DFT results

Ti3Pt3Al2 (space group Cmcm) | r²SCAN | density: 10.01 g/cm³ | energy above competing phases: 102 meV/atom | cohesive energy: 5.68 eV/atom | states at Fermi level: 0.65 per eV per atom
FeOBr (space group Pmmn) | r²SCAN+rVV10, for its lowest face | surface energy: 0.13 J/m² | ionisation energy of the face: 6.91 eV